DFT results

vdW-DF3-opt2 predicts that a MgPt2Al(100) slab (I4/mmm) (d_slab = 4.1 Å) has a calculated E_g of 0.00 eV.